First-principles data

crystal  space group  case  method  energy relative to the Cm order [meV/atom]
Au1 In1 Se3 Zn1  Cm  P1-ordered, unlike-pair fraction 57%  GGA-PBEsol  -6.408